Relaxed structures from a DFT study of interstitial H near the interface of HfSiO4 on Si(001)

They can include metastable forms and reference structures, such as a clean host or a free molecule. Learned potentials proposed many of the starting structures, and made any amorphous part.

A periodic cell (H9Hf38O176Si246, charge -1), relaxed in HSE06:
469
Lattice="10.8885 10.8885 0 -10.8885 10.8885 0 -1.2979 0.0441 32.6726" pbc="T T T"
O 0.79 3.803 0.097
O 3.698 6.947 0.1
O 1.169 14.825 0.109
O 3.584 17.703 0.111
Si 0.158 5.346 0.232
O -1.672 12.323 0.171
O 9.23 12.324 0.204
Si 4.808 5.787 0.422
Si -5.275 10.234 0.482
Si 5.619 10.269 0.487
Si 0.236 16.126 0.478
Si 4.816 16.66 0.474
Si -2.809 13.404 0.632
Si 2.035 2.928 0.7
Si 2.547 7.956 0.714
Si -3.49 8.632 0.672
Si 7.396 8.653 0.664
Si -0.563 11.242 0.698
Si 10.33 11.241 0.731
Si 8.161 13.467 0.708
Si 2.251 13.777 0.779
Si 2.547 18.817 0.756
Si -1.587 15.08 1.74
Si 3.703 4.163 1.808
Si -4.448 6.844 1.847
Si 6.427 6.856 1.81
Si -4.444 12.146 1.759
Si 6.493 12.164 1.756
Si -1.518 4.189 1.898
Si 1.012 6.723 1.943
Si -7.057 9.522 1.893
Si 3.824 9.542 1.874
Si -1.73 9.58 1.893
Si 9.16 9.572 1.904
Si 3.824 15.034 1.927
Si 0.991 1.412 2.108
Si 1.014 12.297 2.065
Si 1.087 17.621 2.082
Si -5.797 13.597 3.089
Si -3.027 16.376 3.106
Si -3.048 5.427 3.165
Si -0.365 8.155 3.2
Si -8.451 10.878 3.25
Si 5.172 13.561 3.17
Si -0.361 19.062 3.239
Si 2.401 5.439 3.318
Si -5.781 8.135 3.31
Si 5.088 8.139 3.285
Si -3.07 10.931 3.277
Si 2.441 10.88 3.253
Si 7.822 10.918 3.293
Si -0.34 13.738 3.297
Si -0.384 2.786 3.393
Si 2.485 16.316 3.402
Si -4.394 14.968 4.462
Si -1.735 6.81 4.568
Si -4.409 9.536 4.626
Si 1.037 9.508 4.559
Si 6.466 9.523 4.617
Si -7.114 12.282 4.57
Si -1.702 12.319 4.603
Si 3.777 12.271 4.588
Si 6.5 14.963 4.552
Si -1.724 17.702 4.577
Si 1.049 20.406 4.588
Si 1.043 4.092 4.686
Si 3.746 6.807 4.657
Si 9.179 12.259 4.676
Si 1.053 14.989 4.692
Si 3.795 17.709 4.724
Si 5.16 5.425 5.915
Si -0.31 10.913 5.91
Si -3.068 13.662 5.936
Si 2.418 2.717 5.983
Si -0.343 5.488 5.961
Si -3.044 8.169 5.97
Si 2.382 8.187 5.977
Si 7.833 8.165 5.969
Si -5.771 10.92 5.954
Si 5.116 10.904 5.964
Si 10.58 10.883 5.962
Si 2.416 13.596 5.991
Si 7.833 13.642 5.986
Si 5.169 16.303 5.984
Si -0.341 16.375 5.968
Si 2.391 19.081 6.001
Si 1.049 1.353 7.335
Si -1.679 4.112 7.334
Si -4.384 6.799 7.348
Si 1.021 6.831 7.32
Si 6.485 6.789 7.324
Si 3.752 9.55 7.331
Si 9.22 9.522 7.308
Si -7.127 9.565 7.338
Si -1.665 9.552 7.283
Si 1.04 12.236 7.327
Si -4.402 12.28 7.298
Si 6.478 12.267 7.319
Si -7.091 14.977 7.299
Si -1.694 14.999 7.318
Si 3.777 14.975 7.327
Si 1.022 17.718 7.332
Si 2.416 5.463 8.635
Si -3.033 10.905 8.638
Si 7.853 10.892 8.649
Si -0.312 2.737 8.681
Si -3.023 5.456 8.72
Si -5.762 8.18 8.685
Si -0.319 8.202 8.668
Si 5.12 8.171 8.678
Si -8.482 10.906 8.717
Si 2.4 10.899 8.709
Si -5.742 13.635 8.67
Si -0.324 13.623 8.67
Si 5.136 13.626 8.682
Si -3.036 16.343 8.707
Si 2.404 16.35 8.655
Si -0.322 19.073 8.689
Si -1.697 1.366 10.018
Si 1.081 4.106 10.012
Si -7.142 6.816 10.035
Si -1.66 6.848 10.04
Si 3.746 6.811 10.032
Si -4.373 9.547 10.024
Si 6.51 9.535 10.026
Si -7.09 12.285 10.029
Si -1.7 12.257 10.018
Si 3.788 12.277 10.032
Si 1.064 14.99 10.016
Si -1.671 17.722 10.046
Si -4.404 4.088 10.061
Si -9.848 9.523 10.055
Si 1.038 9.523 10.053
Si -4.403 14.976 10.06
Si -3.06 2.697 11.411
Si -5.771 5.47 11.398
Si -0.274 5.483 11.358
Si -8.488 8.165 11.425
Si -3.025 8.188 11.413
Si 2.4 8.164 11.421
Si -11.229 10.893 11.37
Si -5.728 10.922 11.376
Si -0.341 10.894 11.368
Si 5.156 10.915 11.375
Si -3.061 13.586 11.413
Si -8.419 13.667 11.379
Si 2.46 13.663 11.38
Si -5.771 16.358 11.398
Si -0.286 16.363 11.368
Si -3.03 19.071 11.417
Si -1.661 4.113 12.647
Si -9.807 12.265 12.621
Si 1.076 12.263 12.626
Si -7.077 9.553 12.707
Si 3.809 9.551 12.709
Si -1.667 14.996 12.66
Si -4.414 6.827 12.751
Si 1.05 6.798 12.807
Si -1.68 9.557 12.787
Si -4.423 12.24 12.833
Si 6.464 12.238 12.828
Si -7.078 15.008 12.815
Si 3.806 15.006 12.811
Si -4.417 17.713 12.756
Si 1.047 17.685 12.806
Si -1.681 20.443 12.786
Si -0.251 2.757 13.915
Si -0.255 13.64 13.924
Si -3.05 5.401 14.027
Si -8.462 10.929 13.991
Si 2.426 10.929 13.992
Si -3.054 16.288 14.035
Si -5.736 8.242 14.126
Si -0.337 8.171 14.143
Si 5.151 8.243 14.13
Si -0.339 19.059 14.143
Si 2.454 5.476 14.191
Si -3.063 10.859 14.197
Si 7.824 10.86 14.194
Si -5.751 13.635 14.229
Si 5.136 13.634 14.224
Si 2.451 16.362 14.189
Si -1.6 1.445 15.27
Si -1.602 12.331 15.281
Si 1.043 4.037 15.397
Si -1.813 6.824 15.412
Si -9.754 9.555 15.374
Si 1.134 9.556 15.374
Si 1.041 14.925 15.4
Si -1.814 17.712 15.415
Si -7.044 6.871 15.528
Si 3.845 6.873 15.533
Si -7.232 12.271 15.487
Si 3.655 12.273 15.488
Si -4.295 4.07 15.555
Si -4.297 14.96 15.563
Si -4.38 9.482 15.669
Si 6.507 9.486 15.67
Si -0.508 5.304 16.562
Si -11.038 11.077 16.564
Si -0.148 11.075 16.569
Si -0.51 16.192 16.566
Si -5.274 5.874 16.688
Si -5.273 16.767 16.694
Si -2.538 2.966 16.784
Si -8.161 8.531 16.803
Si 2.727 8.534 16.804
Si -6.004 10.788 16.806
Si 4.884 10.793 16.81
Si -2.541 13.856 16.791
Si -3.569 7.538 16.877
Si -8.895 13.324 16.86
Si 1.992 13.325 16.864
Si -3.569 18.432 16.878
O -1.534 4.202 17.218
O -1.536 15.091 17.223
O 0.887 12.149 17.313
O -10.003 12.151 17.307
O -7.058 9.648 17.505
O 3.828 9.653 17.508
H -0.91 10.332 17.603
H -0.916 21.231 17.599
O 0.302 6.181 17.661
O 0.301 17.068 17.663
O -2.681 2.063 18.103
H -5.66 5.51 18.073
O -5.534 11.693 18.095
O 5.351 11.699 18.101
O -2.687 12.954 18.11
H -5.656 16.406 18.08
O -8.815 8.204 18.264
O 2.07 8.21 18.265
O -8.542 13.848 18.348
O 2.344 13.849 18.352
O -3.251 7.531 18.487
O -3.25 18.431 18.488
Hf 0.592 7.165 19.293
Hf 0.594 18.053 19.294
O -7.723 11.54 19.619
O 3.165 11.542 19.625
Si -6.092 11.891 19.594
Si 4.796 11.894 19.602
O -0.96 8.563 19.762
O -11.193 11.344 19.829
O -0.313 11.344 19.829
O -0.955 19.456 19.765
Hf -7.68 9.423 19.884
Hf 3.201 9.427 19.879
Hf -2.038 1.733 19.953
O -1.063 5.888 20.01
Hf -2.046 12.62 19.96
Hf -9.349 13.001 19.994
Hf 1.533 13.001 19.997
O -1.067 16.779 20.01
O -6.729 7.737 20.058
O 4.16 7.745 20.052
O -0.099 3.267 20.158
O -5.786 13.345 20.2
O 5.1 13.345 20.216
O -0.107 14.155 20.157
O -6.534 15.951 20.235
O 1.965 6.261 20.301
O -9.603 9.224 20.323
O 1.281 9.226 20.324
O -3.374 11.284 20.302
O 7.518 11.294 20.305
O 4.355 15.946 20.253
O 1.963 17.144 20.303
Hf -2.635 7.292 20.355
Hf -2.632 18.193 20.354
O -2.542 3.646 20.455
Si -0.219 9.847 20.495
O -5.676 10.544 20.465
O 5.217 10.551 20.471
O -2.55 14.536 20.46
Si -0.211 20.738 20.498
Si -1.156 4.396 20.729
Si 3.533 6.387 20.711
Si -1.162 15.286 20.726
Si 3.529 17.271 20.72
Si -6.616 14.523 20.989
Si 4.266 14.519 21.006
O -8.155 14.077 21.08
O 2.726 14.075 21.089
O -3.283 8.988 21.259
O 7.616 9.002 21.267
Si -4.256 10.364 21.435
Si 6.639 10.376 21.441
O -3.816 6.233 21.659
O -3.813 17.135 21.654
O -9.477 11.849 21.887
O 1.401 11.844 21.885
O -7.704 9.767 22.047
O 3.186 9.773 22.045
O -1.536 1.659 22.102
O -0.607 9.909 22.054
O -1.549 12.548 22.109
O -0.594 20.801 22.059
O -0.906 4.745 22.298
O -7.256 6.606 22.295
O 3.645 6.607 22.286
O -1.58 7.368 22.339
O -0.91 15.632 22.296
O -1.574 18.26 22.343
O -5.944 14.778 22.472
O 4.928 14.771 22.497
O -5.136 9.247 22.6
O 5.762 9.258 22.603
Si -8.199 11.191 22.712
Si 2.678 11.19 22.712
O -3.956 11.448 22.651
O 6.939 11.465 22.657
O -7.026 12.24 22.909
O 3.836 12.253 22.934
Si -2.855 12.546 23.128
Si 8.047 12.562 23.122
Si -1.205 6.052 23.219
Hf -3.524 8.008 23.188
Si -1.204 16.939 23.216
Hf -3.514 18.907 23.192
Hf -4.305 5.039 23.333
Hf -6.738 8.202 23.336
Hf 4.157 8.207 23.325
Hf -11.048 11.287 23.313
Hf -0.171 11.275 23.315
Hf -4.307 15.939 23.322
O -3.513 3.119 23.363
O -3.555 13.979 23.374
O -5.133 6.968 23.888
O 5.763 6.973 23.883
O -8.78 8 24.035
O 2.123 7.993 24.036
O -2.612 16.797 24.047
O -2.614 5.913 24.051
O -9.017 10.906 24.095
O 1.858 10.899 24.091
O 0.069 6.209 24.172
Hf -6.24 13.559 24.17
Hf 4.571 13.591 24.207
O 0.071 17.085 24.171
O -1.964 11.871 24.349
O 8.935 11.892 24.348
O -3.013 9.125 24.661
O 7.884 9.143 24.66
Si 1.372 6.82 24.886
O -0.216 10.017 24.945
Si 1.361 17.718 24.888
O -5.176 12.171 25.014
O 5.689 12.236 25.031
O -0.212 20.929 24.953
O -5.217 15.277 25.147
O -5.246 4.391 25.163
O 2.464 5.661 25.202
O -6.898 9.217 25.18
O 4.004 9.242 25.157
O 2.458 16.569 25.228
O -7.81 14.006 25.271
O 3.021 14.027 25.339
Hf -9.127 9.444 25.734
Hf 1.774 9.44 25.729
Hf -2.001 10.302 25.807
Hf 8.887 10.331 25.809
Si 2.584 4.369 26.172
O 0.993 7.682 26.2
Si 2.55 15.298 26.227
O 0.969 18.581 26.195
Si -4.943 11.974 26.576
Si 5.939 12.016 26.588
Si -6.354 9.285 26.711
Si 4.547 9.307 26.687
O 1.129 4.209 26.882
O -3.421 11.525 26.921
O 7.469 11.579 26.918
O -1.037 1.172 26.966
O -1.043 12.078 26.95
O 1.098 15.188 26.951
O -5.227 8.188 27.083
O 5.672 8.204 27.055
O -5.832 10.753 27.09
O 5.076 10.768 27.083
Hf -5.143 4.451 27.22
O -9.679 10.638 27.22
O 1.224 10.68 27.174
Hf -5.124 15.313 27.202
O -5.179 13.384 27.283
O 5.682 13.411 27.323
O -1.872 9.164 27.417
O -7.234 15.469 27.399
O -1.874 20.073 27.415
O -7.726 9.117 27.53
O 3.175 9.142 27.503
O 3.622 15.51 27.455
O -3.221 4.765 27.686
O -3.212 15.625 27.735
Si -10.664 11.668 27.841
Si 0.231 11.692 27.812
O -9.738 12.902 28.415
O 1.154 12.925 28.402
Si -5.074 7.672 28.638
Si 5.822 7.672 28.604
O -5.669 17.05 28.608
Hf 0.649 4.115 28.732
O -5.68 6.162 28.652
Hf -2.452 11.987 28.676
Hf 8.428 12.013 28.688
O -1.282 3.241 28.823
Hf 0.629 15.008 28.797
Si -2.182 4.641 28.921
Si -2.376 8.895 28.922
O -1.283 14.115 28.888
Si -2.392 19.8 28.911
O -0.853 5.64 28.98
O -3.492 7.706 29.009
Si -2.205 15.5 28.991
O -3.487 18.593 28.985
O -7.34 11.741 29.104
O 3.558 11.768 29.082
O -0.891 16.513 29.077
O -11.465 11.208 29.206
O -0.56 11.207 29.171
O 1.764 5.764 29.392
O -3.008 10.276 29.468
O 7.859 10.288 29.457
O -5.572 14.713 29.508
O -5.98 8.58 29.595
O 4.93 8.583 29.571
Si -8.57 12.595 29.604
Si 2.32 12.604 29.592
O 5.313 14.735 29.589
Hf 3.725 5.047 29.672
Hf -7.539 9.788 29.705
Hf 3.403 9.825 29.698
Hf 3.717 15.935 29.736
O 1.644 16.622 29.664
O -1.056 8.518 29.841
O -3.668 12.97 29.793
O 7.234 13.003 29.82
O -1.078 19.413 29.846
O -9.279 8.796 29.948
O 1.666 8.841 29.88
O -8.461 14.214 29.886
O 2.43 14.215 29.9
Hf 0.39 7.082 30.236
O -3.095 4.602 30.265
O -3.128 15.448 30.33
Si -4.3 14.296 30.422
Hf 0.196 17.922 30.425
Si -4.256 3.454 30.461
O -9.301 11.564 30.629
O 1.588 11.589 30.623
Hf -10.702 10.12 30.783
Hf 0.193 10.131 30.77
O 3.947 5.406 31.567
O -0.136 5.951 31.634
O -7.053 10.239 31.602
O 3.869 10.28 31.593
O 3.967 16.28 31.625
O -0.925 16.998 31.748
O -4.764 14.094 31.947
H -4.378 8.273 31.973
H 6.521 8.308 31.964
O 0.484 8.516 32.026
O -1.067 10.836 32.042
O 6.239 14.181 32.007
O -11.937 10.801 32.09
O 0.418 19.327 32.083
H -2.41 5.866 32.31
H 1.642 13.126 32.347
H -9.474 13.174 32.253
